DFT results

| Compound | Symmetry | Case | experiment | Functional | Remark | Result |
|---|---|---|---|---|---|---|
| Rh2FeS4 | P-1 | +2% uniaxial strain along [001] | - | HSE | doubtful: the result may owe much to the strain of another method's geometry | near-Fermi-level density of states (DOS, window half-width ≈ 0.4 eV) 0.090 states/eV per atom; max. atomic spin moment ms 1.769 μB |
| Sn2NbS4Se2 | P3m1 | - | - | BEEF-vdW | - | near-Fermi-level density of states (DOS, window half-width ≈ 0.2 eV) 0.371 states/eV per atom |
| TaW4MoAs6 | P3m1 | - | - | PBEsol+DMFT | - | calculated bandgap 0.00 eV |
| ZnTa3N | Cmcm | - | - | GGA-PBEsol | - | compression modulus 242 GPa |
| argon (Ar) | Fm-3m | at 2 GPa | Ar (solid, Fm-3m) at ambient pressure: band gap = 14.16 eV (4.2 K, exciton absorption series limit) | HSE06+D3 | - | calculated minimum direct band gap 10.60 eV; relative enthalpy ΔH vs. the body-centered cubic structure -6.320 meV per atom |
| C16H22N2O4S | P1 | at 2 GPa | - | HLE17 | - | direction-averaged hole mass mh (harmonic mean) 1.289 mₑ |
| AgCO3 | R-3c | - | - | r²SCAN | - | volume 11.4 Å^3/atom |
| TaMo8 | I4/mmm | - | - | EAM (force field) | - | volume 15.8 Å^3/atom |
| SbAlPAs | Cm | - | - | r²SCAN | - | volume 24.3 Å^3/atom |
| Ni7Fe3 | C2/m | - | - | GGA-PBEsol | - | volume 10.7 Å^3/atom |
| gadolinium orthogallate (GdGaO3) | Pm-3m | - | - | GGA-PBEsol | - | density 8.272 g cm⁻³; mean nearest-neighbour distance 2.061 angstrom; unit-cell parameter a 3.807 angstrom; ⟨dNN⟩ (Gd site, 12-fold coordination) 2.692 angstrom |
| NiPtCo2 | Amm2 | -4.5% biaxial strain in the (100) plane, other dimensions held | - | r²SCAN | doubtful: the average over energy may be far from the value at the Fermi level itself, and can even change the other way | near-Fermi-level density of states (DOS, window half-width ≈ 0.2 eV) 0.766 states/eV per atom; near-EF spin polarization -67.52 % |
| BaFe2SnO6 | P4/mmm | - | - | optB88-vdW | - | near-EF spin polarization 8.46 %; max. atomic spin moment ms 2.849 μB |
| AlPO2Se2 | P1 | - | - | HSE | - | compression modulus 25 GPa |
| ScPb2TaO6 | P4/mmm | - | - | PET-OMat-S (machine-learned potential) | - | volume 13.8 Å^3/atom |
| Ni3ZnS4 | P-43m | - | - | TASK | - | near-Fermi-level density of states (DOS, window half-width ≈ 0.2 eV) 0.782 states/eV per atom |
| MgBe2Zn2S5 | R3m | R3m order with 30% unlike pairs | - | r²SCAN | - | configurational energy relative to the ordered R3m structure containing 20% unlike pairs -1.726 meV per atom |
| AgTi2 | Cmmm | - | - | HSE | - | magnetization M 0.84 Bohr magnetons per atom |
| AlFe7N2 | P4/mmm | on the lattice of Fe7InN2 | - | HSE | - | magnetization M 1.76 Bohr magnetons per atom |
| Lu3PBi2 | P-3m1 | -1.5% biaxial strain in the (0001) plane | - | PET-OMat-S (machine-learned potential) | - | volume 26.3 Å^3/atom |
| Mn6Zr2B | Fm-3m | spins up-up-down | - | MVS | - | max. atomic spin moment ms 2.873 μB |
| Al3Cu4 | C2/m | - | - | HSE | doubtful | relative energy E_rel (reference: Immm structure) 24.17 meV per atom |
| AuCa2O2Cl | R-3m | +1% biaxial strain in the (0001) plane | - | HSE | doubtful: the k-points may have missed a band edge, or a crossing of bands | calculated bandgap 4.08 eV |
| Zn2BePbS4 | P3m1 | on the lattice of PbBeZn2Se4 | - | r²SCAN | - | calculated bandgap 0.48 eV |